Calculated properties

PBE gives Eu2AlTaO6 (space group Fm-3m) a magnetic moment of 1.40 μB/atom.
r2SCAN predicts that MgThN2 (space group R-3m, No. 166) has a magnetic moment of 0.00 μB/atom.
r2SCAN gives SrRhF7 (space group P21, No. 4) a density of 3.91 g/cm³, an energy above competing phases of 17 meV/atom and a cohesive energy of 3.96 eV/atom.
r2SCAN predicts that GdLu3S6 (space group P21/m, No. 11) (remark: the magnetic order is undecided) has a largest atomic moment of 6.99 μB, a magnetisation of 0.37 T and a lead of parallel spins over the best other order of 0.0 meV per magnetic atom.
r2SCAN gives Cr3CP (space group Cmcm, No. 63) a formation energy of -0.23 eV/atom.
r2SCAN predicts that AcAl2Si2 (space group P4/nmm, No. 129) has a density of 5.28 g/cm³, an energy above competing phases of 115 meV/atom, a cohesive energy of 4.30 eV/atom and a states at Fermi level of 0.42 per eV per atom.
r2SCAN+rVV10 predicts that arsenopyrite-type rhodium diphosphide has a shear modulus of 120 GPa and a Young's modulus of 297 GPa.
r2SCAN predicts that Y2ScB4N (space group R-3m, No. 166) has a bulk modulus of 176 GPa.
r2SCAN predicts that CsIO4 (space group I41/a) has a density of 4.13 g/cm³, an energy above competing phases of 104 meV/atom and a cohesive energy of 2.97 eV/atom. When CsIO4 (H0_4, Pnma) is measured, the density is 4.259 g/cm³.
r2SCAN gives Fe3Co3Si4 (space group C2/m, No. 12) a magnetic moment of 0.70 μB/atom.
r2SCAN+rVV10 predicts that ArCaCl2 (space group R-3m, No. 166) has a formation energy of -2.10 eV/atom.
HSE06 gives NaAlS2 (space group P-3m1) a theoretical least direct gap of 4.26 eV.
r2SCAN+D4 predicts that Bi5Al3Br12 (space group R32, No. 155) has a density of 4.63 g/cm³.
PBE predicts that NiAs-type molybdenum mononitride (space group P63/mmc, No. 194) has a formation energy of -0.39 eV/atom. When MoN (phase not stated) is measured, the formation enthalpy is -70 kJ/mol.
rev-vdW-DF2 gives copper(II) metasilicate (space group C2/c, No. 15) a density of 4.43 g/cm³ and an energy above competing phases of 119 meV/atom.
r2SCAN+rVV10 predicts that LaCu2Ga (space group Pmma) (no spin) has a shear modulus of 23 GPa and a Young's modulus of 62 GPa.
r2SCAN+U gives wurtzite cobalt monoxide (space group P63mc, No. 186) a density of 5.21 g/cm³. When CoO (Fm-3m) is measured, the density is 6.44 g/cm³ (single crystal, 298 K).
r2SCAN gives Rb4V2O7 (space group C2/m) a volume of 19.9 Å³/atom.
r2SCAN gives TaVN2 (space group P-6m2, No. 187) a formation energy of -1.29 eV/atom.
PBEsol+DMFT at 600 K, paramagnetic gives MnTi2O4 (space group I41/a, No. 88) (double counting: following, kelvin: 600) a gap of the paramagnet by DMFT of 0.0 eV and a paramagnet's largest lasting local moment along one axis by DMFT of 4.8 μB.
r2SCAN predicts that GdSbO4 (space group I41/a, No. 88) has a Debye mean of the sound speeds of 2.46 km/s, a highest sound speed in any direction of 6.20 km/s, a lowest sound speed in any direction of 1.00 km/s, an acoustic impedance of a polycrystal of 37.1 MRayl and a least lattice thermal conductivity at 300 K by Cahill's model of 0.86 W/(m K).
r2SCAN predicts that Li4Sc2MgB2 (space group P-6m2, No. 187) has a volume of 18.2 Å³/atom.
optB86b-vdW gives ErAgTe2 (space group P3m1) (remark: 4f moments left out) a magnetic moment of 0.00 μB/atom.
r2SCAN predicts that K2Se2S (space group Cmc21, No. 36) (non-spin-polarized) has a formation energy of -0.93 eV/atom.
r2SCAN predicts that K2Na2TiS4 (space group P-4, No. 81) has a density of 2.08 g/cm³, an energy above competing phases of 47 meV/atom and a cohesive energy of 3.73 eV/atom.
r2SCAN+U predicts that orthorhombic chromium(III) molybdate (space group Pbcn, No. 60) has a magnetic moment of 0.00 μB/atom.
r2SCAN gives NbRe (space group Pm-3m, No. 221) a formation energy of -0.36 eV/atom.
HSE06+D3 predicts that MnNb2S4 (space group Pc, No. 7) has a magnetic moment of 0.00 μB/atom.
r2SCAN predicts that LiV3O6 (space group R-3, No. 148) has a formation energy of -2.61 eV/atom.
r2SCAN gives Fe4NiP (space group P4/mcc) a density of 7.41 g/cm³, an energy above competing phases of 210 meV/atom, a cohesive energy of 4.46 eV/atom and a states at Fermi level of 0.83 per eV per atom.
PBE gives scandium monogermanide (space group Cmcm, No. 63) a volume of 19.3 Å³/atom.
r2SCAN predicts that TiNi2Cu (space group I4/mmm, No. 139) has a volume of 11.8 Å³/atom.